Formula, Symmetry, Functional, Result, expt.
calcite-type InBO3, R-3c, r2SCAN meta-GGA, formation energy -2.29 eV per atom, -
"singly negative NV centre in zinc-blende SiC with a lattice strain of (+1, +1, 0)% and a nuclear spin bath of 2.4% ¹³C and 1.05% ²⁹Si", -, r2SCAN hyperfine tensors in a cluster-correlation expansion (single nuclei), Ramsey time T2* 1.05 µs, -
Zr₂TlC MAX phase, -, r2SCAN+rVV10, density 9.02 g/cm³; cohesive energy 6.29 eV/atom; states at Fermi level 0.28 per eV per atom, "density 9.17 g/cm³ (M2AX (211 MAX phase), theoretical density from lattice parameters)"
Al1 Be1 Ni3 Si1, "Cmcm, No. 63", r2SCAN meta-GGA, volume 10.5 Å³ per atom, -